Calculated properties

r2SCAN+rVV10 run on tetragonal In2AgNaS4 (#82), lattice fixed to that of NaAgGa2S4 finished: calculated E_gap = 1.82 eV
PBEsol0 run on trigonal InAl2As2Bi (#156) finished: calculated E_gap = 0.82 eV
HSEsol run on tetragonal Ga2Se2Te (#109), under uniaxial strain of -3% in the [001] direction finished: calculated E_gap = 2.47 eV
DFT-LDA run on tetragonal ZnMgCa (#107) finished: calculated E_gap = 0.00 eV
HSE06+D3(BJ) run on Y3C2 (R-3m) finished: calculated E_gap = 0.00 eV
HSE run on PbIrF6 (R-3) (remark: doubtful) finished: calculated E_gap = 2.00 eV
r2SCAN+rVV10 run on tetragonal In4GeS3 (#139), +2% uniaxial deformation along [100], cell otherwise fixed finished: calculated E_gap = 0.00 eV
LAK run on monoclinic Na2GeSeTe (#11) finished: calculated E_gap = 1.00 eV
DFT-LDA run on TaWMo2N4 (P-3m1), at 12 GPa finished: calculated E_gap = 0.00 eV
vdW-DF-cx run on monoclinic SnCuLaS3 (#11) finished: calculated E_gap = 1.29 eV
r²SCAN run on tetragonal Ca2LiPSe (#123) finished: calculated E_gap = 1.77 eV
HSE run on cubic SnCa6Se2S6 (#225) finished: calculated E_gap = 2.14 eV
M05-2X run on monoclinic BiSrBO4 (#12), lattice fixed to that of BaBiBO4 finished: calculated E_gap = 7.17 eV
HSEsol run on CaTl2O2 (R-3m) finished: calculated E_gap = 2.29 eV
HISS run on orthorhombic PbTi3 (#63) finished: calculated E_gap = 0.00 eV
HSE run on hexagonal RuLaGe (#194) finished: calculated E_gap = 0.00 eV
HSE run on orthorhombic InAgSeTe (#24) finished: calculated E_gap = 0.93 eV
SG4 run on Sn3Si4Ge2C3 (Cm) finished: calculated E_gap = 0.00 eV
SOGGA run on ZnIn2SnN4 (I-42m) finished: calculated E_gap = 0.00 eV
WC+SOC run on tetragonal InPt2Sc (#123) finished: calculated E_gap = 0.00 eV
HSE run on hexagonal Lu4C2SSe (#187), lattice fixed to that of Sc4C2SSe finished: calculated E_gap = 0.00 eV
HSE run on BaTeSe2 (P4mm) finished: calculated E_gap = 0.00 eV
HSE run on BaSnZnSb2 (Cmc21), at 3 GPa finished: calculated E_gap = 0.00 eV
HLE16 run on NaCl2 (I4/mmm) finished: calculated E_gap = 2.96 eV
r2SCAN+SOC run on trigonal Nb2Ta2CN (#164) finished: calculated E_gap = 0.00 eV
HSE run on Ba2IrCu (R3m) finished: calculated E_gap = 0.00 eV
HSE run on tetragonal RaLi2GeSe4 (#121), +0.8% (001) biaxial strain finished: calculated E_gap = 2.41 eV
WC run on VPtAl2 (P4/mmm) finished: calculated E_gap = 0.00 eV
HSE run on Hf2V2C3N (Pmmm), on the lattice of Hf2Ta2C3N finished: calculated E_gap = 0.00 eV
HSE run on tetragonal Ag2Pd4La (#139) finished: calculated E_gap = 0.00 eV
MS0 run on rhombohedral CuLuO2 (#166) finished: calculated E_gap = 2.61 eV
HSE run on monoclinic AlB3N3Sb (#8) finished: calculated E_gap = 0.00 eV